beta-Si3N4 (P63/m), As on N's site, on the N site with 3 Si neighbours at a mean 1.73 Å, net spin 0 μB at charge +2 and 1 μB at charge +1; HISS (remark: one charge is never the lowest (negative U); other motions may carry the capture; such barriers missed their lab check, and real ones can be far lower); Marcus capture barrier (hole capture at charge +1) 0.02 eV
RuAl (Pm-3m), Fe on Ru's site; PBEsol (remark: not checked against measurements); formation energy relative to that of Fe's most stable site (extreme Ru-rich limit, where a native defect costs no energy) 1.43 eV; formation energy relative to that of Fe's most stable site (extreme Al-rich limit, where a native defect costs no energy) 0.00 eV; formation energy relative to that of Fe's most stable site (chemical potentials midway between their two extremes) 0.30 eV
reaction Ru(Me-amd)2(CO)2(g) + Si2H6(g) → Ru(s) + 2 SiH3N(C(CH3)(NCH3))(CH3)(g) + 2 CO(g), Me-amd: N,N'-dimethylacetamidinate; ωB97M(2) with measured sublimation enthalpies (remark: the same calculation in ωB97M-V missed its lab check); reaction enthalpy at 298 K 0.14 eV
wurtzite AlN with 12.5% Mg and 12.5% Ti on the cation sublattice, cell relaxed to zero stress, single Al₃₆Mg₆Ti₆N₄₈ SQS, all units switched together via the layered hexagonal phase; r²SCAN+rVV10 (remark: this method missed its lab check; real films switch at far lower fields); intrinsic coercive field from the path's steepest slope (forward) 17.0 MV/cm; intrinsic coercive field from the path's steepest slope (backward) 17.1 MV/cm
InGaZnO₄ in the amorphous phase, O atom (bonded to 1 In, 1 Ga and 1 Zn; 1.73 Å from the defect) at interstitial H (charge +1; as a hydroxyl; nearest metals Ga at 2.3 Å, In at 2.6 Å, Ga at 2.6 Å, Zn at 2.7 Å and Ga at 2.9 Å); r²SCAN (remark: not checked against measurements; a learned potential made the glass; without the cell's charged background, about 0.2 eV higher per unit of positive charge; with the core hole its sign may differ); initial-state O 1s binding-energy shift (relative to its element's mean in the defect-free film) 0.12 eV; initial-state O 1s binding-energy shift (relative to the same atom without the defect) 0.40 eV
oxygen interstitial close to the SiO₂/Si₃N₄ interface, on the a-Si₃N₄ side, 0.5 Å from interface 1, bonds to Si: 2 at charge +1, 2 at charge -2; HSE06 (remark: one site in one model; this method missed its lab check); isotropic N-14 hyperfine coupling of the atom with the most spin (charge state +1) 22.1 MHz
dissociation of adsorbed CH₃CCHCCH₃ into CH₃CCHCCH₂* and H* on Al-terminated θ-CuAl₂(001); RPBE//rev-vdW-DF2 (remark: not checked against measurements); reaction energy (each species adsorbed separately) 0.11 eV
amorphous In-Ga-Zn oxide (In:Ga:Zn = 2:1:2), Zn atom (bonded to 4 O at 1.94 to 2.08 Å) (the higher in coupling of 2 such), defect-free, quenched sample 1; HSE06 on r²SCAN geometries (remark: such values missed their lab check; a learned potential made the glass); quadrupole coupling C_Q of ⁶⁷Zn 29.0 MHz
one potassium atom on free-standing graphene with a six-atom hole (one ring) whose 6 rim atoms are replaced by oxygen; r²SCAN+rVV10 (remark: this method missed its lab check); binding energy (at its deepest site, against the free atom, positive if bound) 2.48 eV; energy relative to bulk K (at its deepest site) -1.56 eV; energy relative to an adatom on the pristine sheet (at its deepest site) -1.03 eV
Ti at the Σ3 (111)[1-10] symmetric tilt grain boundary (coherent twin) in fcc Cu, substituting for Cu, 3.01 solute atoms per nm²; LAK + Landauer transport (remark: the same calculation in r2SCAN missed its lab check on pure metals' clean boundaries; the solute hardly binds there; the solute's site lies off the boundary plane; may not be converged); specific resistance added to the clean boundary's 0.496 fΩ m²; specific resistance 0.521 fΩ m²; mean electron reflection probability 36.8 %; Landauer conductance per area 0.7054 ×10¹⁵ S/m²
a vacancy of O at the 180° domain wall on (010) in polar orthorhombic (Pca21) Hf0.5Zr0.5O2, with the tetragonal pattern reversed and the polar layers in register, which is locally Pbca, cations ordered in planes that alternate along c, charge +2, defect at (0.25, 0.25, 0.25) of the non-polar parent's cell, 4-fold O site, one defect per 53 Å² of wall, wall moving with oxygen crossing the cation plane; PBEsol on r²SCAN+rVV10 geometries (remark: not checked against measurements); barrier for the same area of wall without the defect 0.729 eV
gas-phase dissociation GeCl3(Me-amd)⁻ → GeCl2(Me-amd)⁻ (rearranged) + Cl, Me-amd: N,N'-dimethylacetamidinato; ωB97M-V//ωB97X-D3(BJ) (remark: not checked against measurements); dissociation energy at 0 K 1.90 eV
F_O in amorphous In-Zn oxide (In:Zn = 1:1), for EF at the conduction band minimum and ½F₂ and ½O₂ reservoirs, at the oxygen site formerly bound to indium at 2.08, 2.12 and 2.15 Å; DD-PBE0 (remark: a learned potential made the glass; not checked against measurements; one site in one model; may include the glass's own relaxation); formation energy (charge +1) -1.02 eV; formation energy (charge -1) -0.52 eV
baddeleyite-type hafnium dioxide, fluorine atom occupying an oxygen lattice site paired with an interstitial hydrogen atom, charge 0, at a 3-fold site of O, C1 symmetry, local vibrational mode: the highest of 3; HSE06 at r²SCAN's lattice; harmonic wavenumber 1421 cm-1
O atom elimination from OAc upon gas-phase electron capture to leave the CH₃CO⁻ anion, parent molecule: the neutral radical of the acetato ligand; PBE0-D3(BJ)//ωB97X-D3(BJ) (remark: not checked against measurements); thermochemical threshold energy at 0 K 4.24 eV
a-SiO₂ (4.1 OH/nm²), reaction OH* + BuNH2 → C4H10N* + H2O (BuNH2 = butylamine), 1.45 nm² slab cell, gas phase at 10 Pa; transition-state theory on rev-vdW-DF2//r²SCAN+rVV10 (remark: this method missed its lab check on sticking probabilities; a lower path may exist; one patch of a glass that a learned potential made; the slab has a lower form); Arrhenius activation energy of the reaction from the adsorbed state (250 °C) 1.60 eV; log10 of the rate constant of the reaction from the adsorbed state in s⁻¹ (250 °C) -3.0; log10 of the reverse rate constant in s⁻¹ (250 °C) 9.7; log10 of the reaction probability per collision (250 °C) -9.4